Calculated properties

Ba3SrSn2RuO10 (space group No. 129) / r2SCAN / shear modulus 75 GPa / tensile modulus 191 GPa
BaPtGa (space group P-6m2), (0001) surface / r2SCAN / electron work function 1.80 eV
Hf3AsN3 (space group C2/m) / HSE06 / theoretical direct band gap 1.50 eV
VO2F (space group No. 9) / HSE06 / theoretical direct band gap 3.03 eV
SbO(SO4)F (space group No. 14) / G0W0@r²SCAN (with r²SCAN's spin-orbit coupling added) / theoretical minimum direct band gap (G0W0+SOC) 6.34 eV / theoretical difference between the direct and fundamental band gaps (G0W0+SOC) 0.03 eV
CuRh2O4 (space group I41/amd), (102) surface / r2SCAN / specific surface energy 1.48 J/m^2
BaCuTeF (space group No. 129) / HSE06 / theoretical band gap Eg 1.94 eV [measured: band gap = 2.3 eV (P4/nmm, 298 K, bulk)]
PbMgSe2 (space group No. 166) / r²SCAN+rVV10 / E_form -1.02 eV per atom
TlCu15Ga16Te32 (space group No. 1) / HSEsol / magnetic moment 0.00 μB per atom
La15Pt44B16 (space group P4), interstitial C / r2SCAN / C binding energy (one added atom) 1.10 eV / V(host + one C atom) − V(host) -1.2 Å^3 / net spin moment change of the simulation cell after inserting one carbon atom 0.00 μB
CdInP2 (space group No. 115) / r²SCAN+rVV10 / magnetic moment 0.00 μB per atom
Ag4In3 (space group I4/mmm) / r2SCAN / E_form -0.01 eV per atom
PbTiSiO5 (space group No. 15) / HSE06 / mean atomic volume 12.4 Å3/atom
TlDyP2Se6 (001) surface (space group No. 4) / r²SCAN+rVV10 (remark: 4f levels left out) / ionization energy 5.07 eV
Ti26Ta3Nb3N32 (space group R32), neutral N vacancy, N-rich / r2SCAN / formation energy E_f 2.50 eV
LaCo2Al9 (space group P6/mmm), (21-30) surface, no spin / r2SCAN / specific surface energy 1.49 J/m^2
HfSb5Se12 (space group No. 2) / r²SCAN+rVV10 / theoretical direct band gap 0.86 eV
Ca3ZnO4 (space group No. 152) / HSE06 / theoretical direct band gap 4.42 eV
Nd2Si3O9 (space group No. 193) / r2SCAN / incompressibility 129 GPa
Nb11WSi11B (space group No. 38) / r2SCAN / mean atomic volume 14.9 Å3/atom
BaIr4Bi12 (100) surface (space group No. 204) / r2SCAN / specific surface energy 0.59 J/m^2
TaSb3O10 (space group No. 1) / r2SCAN (remark: no self-trapped carrier was found) / electron self-trapping energy 0.00 eV
NaY2F7 (space group R-3m), (01-12) surface / r2SCAN / specific surface energy 0.42 J/m^2
Nb2CBi2 (space group P-3m1) / r2SCAN / fractional area of the dominant set of symmetry-equivalent faces on the Wulff polyhedron 86 % / flatness of the equilibrium crystal shape 12.61 / crystal elongation from the Wulff construction 1 / degree of sphericity of the equilibrium crystal habit 0.39